Simulation summary

| Compound | Case | Method | Remark | ²H quadrupole coupling constant C_Q [MHz] | EFG asymmetry parameter η |
|---|---|---|---|---|---|
| am-Ga₂O₃ | H atom (neighbours Ga at 1.55 Å (which has 3 O); nearest O at 2.30 and 2.65 Å) at an O vacancy holding two H (charge 0; as two H on metals; the missing O was bonded to 3 Ga; nearest metals Ga at 1.7 Å, Ga at 2.1 Å, Ga at 2.9 Å, Ga at 3.2 Å and Ga at 3.5 Å) | HSE06 on r2SCAN geometries | such values missed their lab check, which had only other elements; a learned potential made the glass | 0.075 | 0.13 |
| amorphous mixed oxide of indium, gallium and zinc in the atomic proportions 5:1:6 | H atom (of a hydroxyl; nearest O at 0.968 and 2.08 Å; its O has Zn at 2.11 Å (which has 5 O), In at 2.15 Å (5 O)) at interstitial H (charge -1; as a hydroxyl; nearest metals In at 2.7 Å, Zn at 2.7 Å, Ga at 2.8 Å, Zn at 2.8 Å and Zn at 3.3 Å) | HSE06 on r2SCAN geometries | such values missed their lab check, which had only other elements; a learned potential made the glass; it may ionize in a larger cell; metals trap two of the electrons, and in HSE06 such forms are almost never as stable as charge +1 | 0.288 | 0.02 |
| amorphous In-Ga oxide (In:Ga = 1:2) | H atom (neighbours Ga at 1.53 Å (which has 3 O), Ga at 1.89 Å (4 O); nearest O at 2.31 and 2.39 Å) at interstitial H (charge -1; as H on metal; nearest metals Ga at 1.5 Å, Ga at 1.9 Å, Ga at 2.8 Å, In at 3.0 Å and Ga at 3.1 Å) | LAK on r2SCAN geometries | such values missed their lab check, which had only other elements; a learned potential made the glass; usually not the lowest form at this charge | 0.099 | 0.22 |
| amorphous In-Zn oxide (In:Zn = 1:5) | H atom (of a hydroxyl; nearest O at 1.011 and 1.58 Å; its O has Zn at 2.03 Å (which has 4 O), In at 2.24 Å (6 O), In at 2.26 Å (5 O)) at interstitial H (charge +1; as a hydroxyl; nearest metals Zn at 2.3 Å, Zn at 2.4 Å, In at 2.5 Å, In at 2.7 Å and Zn at 2.9 Å) | HSE06 on r2SCAN geometries | such values missed their lab check, which had only other elements; a learned potential made the glass | 0.166 | 0.06 |
| a-GaZnO (Ga:Zn = 1:5) | H atom (neighbours Zn at 1.63 Å (which has 3 O), Zn at 1.68 Å (3 O); nearest O at 2.56 and 2.61 Å) at an O vacancy holding two H (charge 0; as two H on metals; the missing O was bonded to 1 Ga and 3 Zn; nearest metals Ga at 1.6 Å, Zn at 2.1 Å, Zn at 2.2 Å, Zn at 3.0 Å and Zn at 3.5 Å) | LAK on r2SCAN geometries | such values missed their lab check, which had only other elements; a learned potential made the glass; includes a lasting rearrangement of the glass | 0.054 | 0.71 |
| a-InZnO (In:Zn = 1:1) | H atom (neighbours In at 1.91 Å (which has 5 O), In at 1.99 Å (5 O); nearest O at 2.70 and 2.75 Å) at an O vacancy holding two H (charge +2; as one H on metal and a hydroxyl; the missing O was bonded to 3 In; nearest metals In at 1.9 Å, In at 2.3 Å, In at 2.7 Å, Zn at 3.3 Å and Zn at 3.4 Å) | r²SCAN | such values missed their lab check, which had only other elements; a learned potential made the glass; includes a lasting rearrangement of the glass | 0.059 | 0.05 |
| a-InGaO (In:Ga = 3:1) | H atom (of a hydroxyl; nearest O at 0.991 and 1.64 Å; its O has Ga at 1.88 Å (which has 5 O), In at 2.16 Å (6 O), In at 2.63 Å (6 O)) at interstitial H (charge -1; as a hydroxyl; nearest metals Ga at 2.3 Å, Ga at 2.4 Å, In at 2.8 Å, In at 3.0 Å and In at 3.1 Å) | LAK on r2SCAN geometries | such values missed their lab check, which had only other elements; a learned potential made the glass; it may ionize in a larger cell; metals trap two of the electrons, and in HSE06 such forms are almost never as stable as charge +1 | 0.206 | 0.10 |
| a-InZnO (In:Zn = 5:1) | H atom (of a hydroxyl; nearest O at 0.973 and 2.41 Å; its O has In at 2.24 Å (which has 6 O), In at 2.30 Å (6 O), In at 2.32 Å (5 O)) at interstitial H (charge -1; as a hydroxyl; nearest metals In at 2.6 Å, In at 3.0 Å, In at 3.0 Å, In at 3.3 Å and In at 3.3 Å) | HSE06 on r2SCAN geometries | such values missed their lab check, which had only other elements; a learned potential made the glass; the structure isn't a minimum in HSE06; it may ionize in a larger cell; metals trap two of the electrons, and in HSE06 such forms are almost never as stable as charge +1; includes a lasting rearrangement of the glass | 0.280 | 0.01 |
| amorphous In-Zn oxide (In:Zn = 2:1) | H atom (neighbours In at 1.92 Å (which has 4 O), In at 2.03 Å (4 O); nearest O at 2.63 and 2.65 Å) at an O vacancy holding one H (charge +1; as H on metal; the missing O was bonded to 3 In and 1 Zn; nearest metals In at 2.1 Å, Zn at 2.4 Å, In at 2.6 Å, In at 2.7 Å and In at 3.0 Å) | LAK on r2SCAN geometries | such values missed their lab check, which had only other elements; a learned potential made the glass; includes a lasting rearrangement of the glass | 0.045 | 0.43 |
| amorphous mixed oxide of indium, gallium and zinc in the atomic proportions 2:1:2 | H atom (of a hydroxyl; nearest O at 0.980 and 2.50 Å; its O has Zn at 2.00 Å (which has 4 O), Zn at 2.05 Å (4 O), Zn at 2.06 Å (4 O)) at interstitial H (charge -1; as a hydroxyl; nearest metals Zn at 2.3 Å, Zn at 2.4 Å, In at 2.4 Å, Zn at 2.5 Å and Ga at 3.3 Å) | HSE06 on r2SCAN geometries | such values missed their lab check, which had only other elements; a learned potential made the glass; it may ionize in a larger cell; metals trap two of the electrons, and in HSE06 such forms are almost never as stable as charge +1 | 0.265 | 0.02 |
| a-InGaO (In:Ga = 1:1) | H atom (neighbours Ga at 1.55 Å (which has 3 O), In at 2.29 Å (5 O); nearest O at 2.60 and 2.63 Å) at interstitial H (charge -1; as H on metal; nearest metals Ga at 1.5 Å, In at 2.3 Å, Ga at 3.2 Å, In at 3.3 Å and Ga at 3.3 Å) | LAK on r2SCAN geometries | such values missed their lab check, which had only other elements; a learned potential made the glass; usually not the lowest form at this charge | 0.083 | 0.10 |
| a-GaZnO (Ga:Zn = 2:1) | H atom (neighbours Ga at 1.64 Å (which has 3 O), Zn at 1.82 Å (3 O); nearest O at 2.72 and 2.81 Å) at interstitial H (charge -1; as H on metal; nearest metals Ga at 1.6 Å, Zn at 1.8 Å, Zn at 3.0 Å, Ga at 3.4 Å and Ga at 3.4 Å) | r²SCAN | such values missed their lab check, which had only other elements; a learned potential made the glass; usually not the lowest form at this charge | 0.070 | 0.20 |
| amorphous mixed oxide of indium, gallium and zinc in the atomic proportions 1:4:1 | H atom (neighbours Zn at 1.78 Å (which has 3 O), In at 1.87 Å (5 O); nearest O at 2.52 and 2.56 Å) at interstitial H (charge -1; as H on metal; nearest metals Zn at 1.8 Å, In at 1.9 Å, Ga at 2.9 Å, Zn at 2.9 Å and In at 3.1 Å) | r²SCAN | such values missed their lab check, which had only other elements; a learned potential made the glass; usually not the lowest form at this charge; the sign means little, as η is near 1 | 0.037 | 0.90 |
| amorphous In-Ga-Zn oxide (In:Ga:Zn = 3:2:1) | H atom (of a hydroxyl; nearest O at 0.984 and 1.86 Å; its O has Zn at 1.97 Å (which has 5 O), Zn at 2.16 Å (4 O), In at 2.22 Å (6 O)) at interstitial H (charge +1; as a hydroxyl; nearest metals Zn at 2.4 Å, In at 2.5 Å, Zn at 2.5 Å, Ga at 2.6 Å and Zn at 2.7 Å) | r²SCAN | such values missed their lab check, which had only other elements; a learned potential made the glass | 0.233 | 0.07 |
| amorphous In-Ga-Zn oxide (In:Ga:Zn = 4:1:1) | H atom (neighbours In at 1.78 Å (which has 5 O), In at 2.10 Å (4 O); nearest O at 2.66 and 2.69 Å; H at 2.16 Å) at an O vacancy holding two H (charge 0; as two H on metals; the missing O was bonded to 3 In; nearest metals In at 2.1 Å, In at 2.2 Å, In at 2.2 Å, In at 3.0 Å and In at 3.4 Å) | HSE06 on r2SCAN geometries | such values missed their lab check, which had only other elements; a learned potential made the glass | 0.074 | 0.07 |
| amorphous In-Ga-Zn oxide (In:Ga:Zn = 2:1:3) | H atom (neighbours Zn at 1.67 Å (which has 3 O), In at 1.91 Å (4 O); nearest O at 2.94 and 2.95 Å) at an O vacancy holding one H (charge +1; as H on metal; the missing O was bonded to 1 In and 2 Zn; nearest metals Zn at 1.8 Å, In at 2.0 Å, Zn at 2.6 Å, Zn at 3.4 Å and Zn at 3.4 Å) | HSE06 on r2SCAN geometries | such values missed their lab check, which had only other elements; a learned potential made the glass | 0.055 | 0.53 |
| a-InZnO (In:Zn = 1:2) | H atom (of a hydroxyl; nearest O at 0.984 and 1.75 Å; its O has Zn at 1.92 Å (which has 4 O), In at 2.14 Å (4 O)) at interstitial H (charge -1; as a hydroxyl; nearest metals Zn at 2.4 Å, Zn at 2.4 Å, In at 2.6 Å, In at 2.7 Å and Zn at 2.7 Å) | LAK on r2SCAN geometries | such values missed their lab check, which had only other elements; a learned potential made the glass; it may ionize in a larger cell; metals trap two of the electrons, and in HSE06 such forms are almost never as stable as charge +1; includes a lasting rearrangement of the glass | 0.229 | 0.07 |
| a-InZnO (In:Zn = 1:3) | H atom (neighbours Zn at 1.70 Å (which has 3 O), Zn at 1.84 Å (3 O); nearest O at 2.62 and 2.92 Å) at an O vacancy holding one H (charge +1; as H on metal; the missing O was bonded to 2 In and 2 Zn; nearest metals Zn at 1.9 Å, Zn at 2.2 Å, In at 2.4 Å, In at 2.4 Å and Zn at 3.1 Å) | r²SCAN | such values missed their lab check, which had only other elements; a learned potential made the glass | 0.041 | 0.50 |
| amorphous In-Ga-Zn oxide (In:Ga:Zn = 1:1:4) | H atom (of a hydroxyl; nearest O at 0.976 and 2.02 Å; its O has Zn at 1.97 Å (which has 4 O), Zn at 2.08 Å (5 O), Zn at 2.21 Å (5 O)) at interstitial H (charge +1; as a hydroxyl; nearest metals Zn at 2.4 Å, Zn at 2.5 Å, Zn at 2.5 Å, Zn at 2.7 Å and In at 3.2 Å) | HSE06 on r2SCAN geometries | such values missed their lab check, which had only other elements; a learned potential made the glass | 0.265 | 0.03 |
| amorphous mixed oxide of indium, gallium and zinc in the atomic proportions 1:2:1 | H atom (neighbours Ga at 1.61 Å (which has 4 O); nearest O at 2.58 and 2.63 Å) at interstitial H (charge -1; as H on metal; nearest metals Ga at 1.6 Å, Ga at 2.7 Å, Zn at 2.7 Å, Zn at 3.0 Å and Zn at 3.3 Å) | HSE06 on r2SCAN geometries | such values missed their lab check, which had only other elements; a learned potential made the glass; usually not the lowest form at this charge | 0.063 | 0.05 |
| a-InGaO (In:Ga = 1:5) | H atom (of a hydroxyl; nearest O at 0.983 and 1.76 Å; its O has Ga at 1.83 Å (which has 4 O)) at interstitial H (charge -1; as a hydroxyl; nearest metals Ga at 2.3 Å, Ga at 2.5 Å, Ga at 2.6 Å, Ga at 2.7 Å and Ga at 2.7 Å) | LAK on r2SCAN geometries | such values missed their lab check, which had only other elements; a learned potential made the glass; metals trap two of the electrons, and in HSE06 such forms are almost never as stable as charge +1; includes a lasting rearrangement of the glass | 0.228 | 0.04 |
| a-InGaZnO₄ at a low density of 4.75 g/cm³ | H atom (neighbours Zn at 1.62 Å (which has 3 O), In at 1.93 Å (4 O), In at 2.22 Å (3 O); nearest O at 2.50 and 2.55 Å) at an O vacancy holding one H (charge -1; as H on metal; the missing O was bonded to 3 In; nearest metals In at 1.7 Å, In at 1.7 Å, In at 2.2 Å, Zn at 3.1 Å and Zn at 3.3 Å) | r²SCAN | such values missed their lab check, which had only other elements; a learned potential made the glass; it may ionize in a larger cell; metals trap two of the electrons, and in HSE06 such forms are almost never as stable as charge +1; the sign means little, as η is near 1 | -0.050 | 0.93 |
| amorphous mixed oxide of indium, gallium and zinc in the atomic proportions 10:1:1 | H atom (neighbours Ga at 1.64 Å (which has 3 O), Zn at 1.87 Å (4 O); nearest O at 2.70 and 2.71 Å) at an O vacancy holding two H (charge +2; as one H on metal and a hydroxyl; the missing O was bonded to 2 Ga and 1 Zn; nearest metals Ga at 1.8 Å, Zn at 1.9 Å, Ga at 2.8 Å, Ga at 3.2 Å and In at 3.5 Å) | LAK on r2SCAN geometries | such values missed their lab check, which had only other elements; a learned potential made the glass | 0.067 | 0.22 |
| amorphous In-Ga-Zn oxide (In:Ga:Zn = 3:1:1) | H atom (of a hydroxyl; nearest O at 1.004 and 1.55 Å; its O has Ga at 1.93 Å (which has 3 O), In at 2.27 Å (6 O), Zn at 2.28 Å (5 O)) at interstitial H (charge -1; as a hydroxyl; nearest metals Zn at 2.5 Å, In at 2.6 Å, In at 2.6 Å, Ga at 2.6 Å and In at 2.9 Å) | LAK on r2SCAN geometries | such values missed their lab check, which had only other elements; a learned potential made the glass; metals trap two of the electrons, and in HSE06 such forms are almost never as stable as charge +1; includes a lasting rearrangement of the glass | 0.175 | 0.04 |